[EAM (force field)] PdFe2 (space group P-3m1): volume per atom = 12.9 Å3/atom
[PET-MAD-S 1.6 (machine-learned potential)] SnCs4PI3 (space group P-6m2, hexagonal): E_form = -1.20 eV per atom
[PET-MAD-S 1.6 (machine-learned potential)] ordered Ge0.625Si0.375 (space group P3m1, trigonal), +1.5% biaxial strain in the (0001) plane (remark: without LO-TO splitting): highest Γ-point phonon frequency = 398 1/cm
[r2SCAN+rVV10] anatase TiO2 (space group I41/amd), -3% biaxial strain in the (110) plane, other dimensions held: strain energy per atom = 29.80 meV atom⁻¹, avg. in-plane stress (+ = tension) = -14.10 GPa
[PET-OMat-S (machine-learned potential)] Mg2SSe (space group R-3m), +1.2% biaxial strain in the (11-20) plane: lowest optical phonon frequency at Γ (imaginary shown as negative) = 118.3 1/cm
[WC] ordered Hf0.25Zr0.75O2 (space group Amm2, orthorhombic), +3% biaxial strain in the (001) plane: calculated band gap E_g = 3.49 eV
[r2SCAN+D3(BJ)] HgCsAs3O6 (space group R3, rhombohedral) (remark: doubtful: it includes the strain energy of another functional's geometry): E_form = -1.20 eV per atom
[PET-OMAD-S (machine-learned potential)] ZnCdMgS3 (space group P3m1, trigonal): single-crystal elastic constant C44 = 17.66 GPa, VRH Poisson's ratio = 0.349, longitudinal wave velocity of the polycrystalline aggregate = 4.920 km/s, polycrystalline shear wave velocity = 2.370 km/s, elastic-constant Debye temperature T_D = 282.6 K
[PBE] Nb, at 2 GPa: DOS near E_F (about ±0.2 eV) = 1.451 states/eV per atom, average v_F = 5.830 10⁵ m/s
[PBE] Ni2GeSi (space group Pmc21): maximum first-shell Si–neighbour separation r_max = 2.781 angstrom
[PBEsol] ordered In0.75Al0.25P (space group R3m, rhombohedral), +2% biaxial strain in the (0001) plane, other dimensions held (remark: doubtful): mean electronic dielectric constant ε_∞ = 11.01, zero-frequency electronic refractive index (directional average) = 3.318
[PBEsol] Zr3N4 (space group I-43d): electron effective mass m* = 0.58 m_0
[PET-OMat-S (machine-learned potential)] Zr5SiN8 (space group R-3m, rhombohedral): lowest optical phonon frequency at Γ (imaginary shown as negative) = -117.9 1/cm
[PBEsol] SnSiO4 (space group C2) (remark: doubtful): hole effective mass (harmonic mean over directions) = 6.634 m_0
[HSE06@PBE] monoclinic NaOH (space group P2_1/m, monoclinic), +1.6% uniaxial strain along [001], other dimensions held: calculated band gap E_g = 4.53 eV
[PBE] PbLaP (space group P-6m2, hexagonal): E_form = -0.51 eV per atom
[PBE+rVV10L] 4H-SiC, -1.6% biaxial strain in the (11-20) plane (remark: doubtful: the result may have an error that comes from the set-up or the analysis): electron effective mass m* = 0.35 m_0 [experimental value: unstrained SiC (4H, P63mc): electron mass = 0.36 m_e (conductivity)]
[PBEsol] CrWTaN3 (space group P-6, hexagonal): D_calc = 12.28 g/cm^3, avg. NN distance r_NN = 2.039 angstrom, a = 5.050 angstrom, cell parameter along the c axis = 2.809 angstrom, mean bond length between the Cr site and its 6 nearest neighbours = 2.081 angstrom
[PBEsol] thortveitite-type In2Si2O7: electron effective mass m* = 0.35 m_0
[r²SCAN] TiTaCa2O6 (space group Fm-3m, cubic): DOS at the Fermi level = 0.207 states/eV per atom
[r²SCAN] K6NbAsSe8 (space group R3): E_form = -1.15 eV per atom
[PBE] ordered Cd0.5Zn0.5Te (space group P3m1, trigonal), -2% uniaxial strain along [11-20]: calculated band gap E_g = 0.56 eV
[PBE+SOC] MoO3, nanosheet: electron effective mass m* = 0.57 m_0
[HSE06@PBE] WO3 (space group P1): calculated minimum vertical band gap = 4.511 eV [experimental value: WO3 (P21/c): smallest direct gap = 3.5 eV (direct optical gap, photoelectrochemical)]
[r²SCAN] In4CuAg (space group I422, tetragonal), +3% uniaxial strain along [001]: lowest optical phonon frequency at Γ (imaginary shown as negative) = 58.51 1/cm
[PBE] LiSbF4 (space group R-3m) (remark: doubtful): hole effective mass (harmonic mean over directions) = 6.475 m_0
[LDA] VInTe4 (space group P2/m, monoclinic) (remark: doubtful: it includes the strain energy of another functional's geometry): E_form = -0.18 eV per atom
[LDA (VWN)] TiVGe2 (space group Pmmm), at 6 GPa: DOS near E_F (about ±0.2 eV) = 0.710 states/eV per atom
[rigid-ion Morse (force field)] Sr2ZrTiO6 (space group P4/mcc): polycrystalline shear wave velocity = 4.278 km/s, elastic-constant Debye temperature T_D = 599.5 K
[PBE] Pd6ZrCaSi4 (space group P6/mmm, hexagonal): D_calc = 7.262 g/cm^3, avg. NN distance r_NN = 2.598 angstrom, a = 5.525 angstrom, cell parameter along the c axis = 7.630 angstrom, mean bond length between the Pd site and its 8 nearest neighbours = 2.625 angstrom
[PBEsol] WAlCN (space group P3m1, trigonal): lowest optical phonon frequency at Γ (imaginary shown as negative) = 140.9 1/cm
[r2SCAN+rVV10] SnGe2Sb2Te6 (space group R3m): volume per atom = 30.7 Å3/atom